First-principles data

- Sc4FeIn in C2/c: r2SCAN (remark: elastically unstable) elastic stiffness constant C11 115 GPa, elastic stiffness constant C12 21.4 GPa, elastic stiffness constant C13 41.0 GPa, elastic stiffness constant C22 88.5 GPa, elastic stiffness constant C23 43.3 GPa, elastic stiffness constant C33 93.8 GPa